SnS2/SiH vdW heterojunction | r2SCAN+rVV10 with HSE06 band edges (remark: unreliable, as it has next to no gap; this method failed a lab check: barrier for holes) | valence band offset ΔEv (positive if lower in SnS2) 1.83 eV